{"formula": "InNbO₄", "sg": "C2/m", "xc": "G0W0 with spin-orbit coupling", "computed band-gap energy [eV]": 5.55}
{"formula": "Hg₃ZnS₄", "sg": "P-43m", "xc": "evGW0", "computed band-gap energy [eV]": 1.02}
{"formula": "Zn₅Te₄S", "sg": "Imm2", "xc": "DFT-HSE06", "computed band-gap energy [eV]": 1.97}
{"formula": "RbCuO₂", "sg": "Cmcm", "xc": "DFT-HSE06", "computed band-gap energy [eV]": 3.05}
{"formula": "SrEuMnO₄", "sg": "I4mm", "xc": "DFT-r2SCAN", "computed band-gap energy [eV]": 0.00}
{"formula": "Li4Ti11O24", "sg": "P1", "xc": "DFT-HSE06", "computed band-gap energy [eV]": 4.27}
{"formula": "Rb₂HgSe₂", "sg": "Pbam", "xc": "DFT-HSE06", "computed band-gap energy [eV]": 2.71}
{"formula": "Ga₂SbP", "sg": "I-42d", "xc": "DFT-HSE06", "computed band-gap energy [eV]": 1.62}
{"formula": "Ga₇AlP₈", "sg": "F-43m", "xc": "DD-RSH-CAM with spin-orbit coupling", "computed band-gap energy [eV]": 2.31}
{"formula": "Mo₂SbS₂", "sg": "C2/m", "xc": "DFT-r2SCAN", "computed band-gap energy [eV]": 0.00}
{"formula": "Sn6GeO8", "sg": "F-43m", "xc": "DFT-HSE06", "computed band-gap energy [eV]": 2.28}
{"formula": "Sc3Pt2", "sg": "P-3m1", "xc": "DFT-r2SCAN", "computed band-gap energy [eV]": 0.00}